Calculated properties

## β-Si3N4(0001) (NH2: 6.0 nm⁻², NH: 6.0 nm⁻²), etch step (*N)2SnF2 + H2O(g) → (*N)SnF2(OH) + *NH (H2O breaking the Sn-N back bond; once the site has reacted with 1 HF; Sn in place of the reacting Si atom; the site also has a dative bond to *NH2), 1.50 nm² supercell
RPBE//r2SCAN+rVV10 results
remark: not checked against measurements
ΔE_ads prior to reaction (< 0 when bound): -0.22 eV
E_rxn (product minus isolated reactants): 0.08 eV

## EtCOOH adsorbed on Si(100)-(2×1), with one Cl on each dimer atom, intact molecule, surface coverage 0.85 nm^-2
r2SCAN+rVV10 results
remark: at best metastable, as a reacted form is lower in r2SCAN+rVV10
surface deformation energy: 0.00 eV
E_def(adsorbate): 0.00 eV
interaction term of the adsorption energy, with adsorbate and surface in their deformed geometries: -0.31 eV
non-local dispersion part of the adsorption energy: -0.18 eV

## isolated Ir(ads) at step B (triangular microfacet) of Cu(111)
transition-state theory on RPBE with r2SCAN+rVV10's prefactor results
remark: the same calculation in r2SCAN+rVV10 missed its lab check on barriers; the adatom is metastable, as it's lower once it enters or rearranges the surface
k_hop,down per path (T = 25 °C): 0.0013 s⁻¹
k_hop,down per path (T = 100 °C): 1.5 s⁻¹
k_hop,down per path (T = 250 °C): 4300 s⁻¹
k_hop,down per path (T = 400 °C): 360000 s⁻¹

## LuPd2Si in Pnma, crystal structure from r²SCAN, lattice constants ordered c < b < a
r2SCAN+SOC + Boltzmann transport with a constant relaxation time results
remark: the same calculation in r2SCAN missed its lab check on Hall coefficients for a constant mean free path; so anisotropic that a polycrystal's value can lie far from the mean
ordinary low-field Hall coefficient RH for B ∥ a at 295 K (negative for electrons): -9.79 ×10⁻¹⁰ m³/C
ordinary low-field Hall coefficient RH for B ∥ b at 295 K (negative for electrons): -5.10 ×10⁻¹⁰ m³/C
RH (ordinary, B → 0, B ∥ c, T = 295 K, negative if electron-like): -4.65 ×10⁻¹⁰ m³/C
directional mean of the ordinary Hall coefficient for ωcτ ≪ 1 at 295 K (RH < 0 for electrons): -6.51 ×10⁻¹⁰ m³/C

## bare CoSi2(111) slab whose topmost trilayer is Si–Co–Si, C atom (bonded to 2 O and C) of intact adsorbed acetic acid, adsorbed at a surface density of 0.91 × 10¹⁴ per cm²
r2SCAN ΔSCF on r2SCAN+rVV10 geometries results
remark: its lab check passed, but had no case like this; at best metastable, as a reacted form is lower
C 1s core-level binding energy relative to EF (calibrated against one experimental peak): 287.72 eV

## AlCl3 on the α-cristobalite SiO2(101) facet with 4.9 Si–H bonds per nm², intact molecule, surface coverage 0.61 nm^-2
r2SCAN+rVV10 results
net charge of the adsorbed species by Bader partitioning: 0.01 e
adsorption-induced vacuum level shift: 0.74 eV

## otherwise hydrogen-covered silicon (110) surface, reaction SiH2Cl* + H* → SiH2* + HCl(g) (elimination from an adsorbed fragment; the group's Cl leaves with the other site's H) at two bonded surface atoms (Ge-SiH2Cl and Ge-H), surface cell area 1.25 nm²
r2SCAN+rVV10 results
remark: not checked against measurements; no saddle was found; the path's product lies well above the lowest
activation energy: 2.86 eV

## Ruddlesden-Popper phase Ba2TiO4, stress-free, space group Cmcm, the ideal Ruddlesden-Popper cell's axes a ≤ b
PBEsol on r2SCAN+rVV10 geometries results
remark: this method missed its lab check; functionals give different space groups
optical relative permittivity parallel to a: 5.24
high-frequency dielectric constant along b: 5.24
electronic (ion-clamped) permittivity along c: 5.01

## Ti-doped tetragonal ZrO2 (P42/nmc) with 6.25% of the cation sites substituted, epitaxial constraint: polar phase (111), biaxial strain -1%, orientation of lowest energy for this phase, 1 SQS, Zr30Ti2O64
DFT-PBEsol results
remark: the same calculation in r2SCAN+rVV10 missed its lab check
average low-frequency dielectric constant at constant strain: 61.3
static εzz at fixed strain, z along the film normal and the fourfold axis at about 55° to z: 81.6
lowest principal static dielectric constant at constant strain: 20.3
intermediate principal clamped static permittivity ε^S: 53.2
maximum principal value of the clamped static dielectric tensor (constant strain): 110.4

## zinc blende BN, substitutional nickel impurity at the boron site
DD-RSH-CAM results
remark: this method missed its lab check
maximum stable charge state: 1 e

## amorphous InGaZnO_x (In/Ga/Zn molar ratio 1/1/4), O atom (bonded to 1 In, 1 Ga and 1 Zn at 1.88 to 2.12 Å), pristine, quenched model 4
LAK on r2SCAN geometries results
remark: such values missed their lab check; a learned potential made the glass
oxygen-17 quadrupolar coupling C_Q: -3.74 MHz

## gas-phase dissociation Ti(tBu)Cl3 → Ti(tBu)Cl2 + Cl
B2GP-PLYP-D3(BJ)//ωB97X-D3(BJ) results
remark: not checked against measurements
0 K bond dissociation energy: 4.49 eV

## slab model of the tetragonal HfO2 (100) surface (P42/nmc, free-standing, 8 cation layers), hkl in the 3.6 × 3.6 × 5.2 Å cell setting, 5 H2O/37 Å² adsorbed on each face
LDA on r2SCAN+rVV10 geometries results
remark: the same calculation in r2SCAN+rVV10 missed its lab check; it may have no barrier to the lower form; only metastable
surface energy (mean of both faces, relative to the crystal and free H2O at 0 K): -1.42 J/m²

## homogeneous gas reaction NiCl2 + CH3 → NiCl + CH3Cl (abstraction route)
transition-state theory with Eckart tunneling on PW6B95-D3(BJ)//ωB97X-D3(BJ) results
remark: not checked against measurements; overstated, as the saddle lies below the reactants
log10 of the high-pressure-limit rate constant (cm³ molecule⁻¹ s⁻¹) at 100 °C: -9.5
log10 of the high-pressure-limit rate constant (cm³ molecule⁻¹ s⁻¹) at 200 °C: -9.5
log10 of the high-pressure-limit rate constant (cm³ molecule⁻¹ s⁻¹) at 300 °C: -9.7
log10 of the high-pressure-limit rate constant (cm³ molecule⁻¹ s⁻¹) at 400 °C: -10.0

## Si(SiH3)F2⁺ + F dissociation pathway of isolated Si(SiH3)F3⁺
ωB97M-V//ωB97X-D3(BJ) results
remark: not checked against measurements
energy of dissociation at 0 K: 3.55 eV

## Ag monomer at a step with a close-packed edge row on Ag(100)
transition-state theory on PBEsol with r2SCAN+rVV10's prefactor results
remark: the same calculation in r2SCAN+rVV10 missed its lab check on barriers; the prefactor is assumed, and may be tenfold off
push-out rate per path for descending the step at 25 °C: 360 s⁻¹
push-out rate per path for descending the step at 100 °C: 34000 s⁻¹
push-out rate per path for descending the step at 250 °C: 6.1e+06 s⁻¹
push-out rate per path for descending the step at 400 °C: 1.1e+08 s⁻¹